1. WSi3O8 (space group #65): PBEsol electronic density of states near the Fermi level (within about 0.4 eV) 0.328 states/eV per atom
2. Hf2ZrNbO8 (space group #25), (010) biaxial strain, ε = +1.2%: PBEsol+SOC (remark: doubtful) electronic density of states near the Fermi level (within about 0.4 eV) 0.250 states/eV per atom
3. Hf3MoS8 (space group P-3m1): rev-vdW-DF2 electronic density of states near the Fermi level (within about 0.4 eV) 0.253 states/eV per atom
4. Fe2OF3 (space group #63), (001) biaxial strain, ε = -1%: PBE (remark: not the ground state) electronic density of states near the Fermi level (within about 0.4 eV) 0.696 states/eV per atom, spin polarisation near the Fermi level -81.23 %, maximum site-projected spin moment 3.954 μB, strain energy 1.447 meV per atom, average in-plane stress (tensile positive) -1.519 GPa